DFT results

trigonal GaAlN2 in P3m1, no. 156, (11-20) face, slab thickness = 4.7 Å by PBE (remark: doubtful: it includes the strain energy of another functional's geometry) → γ_surf 2.08 J m⁻²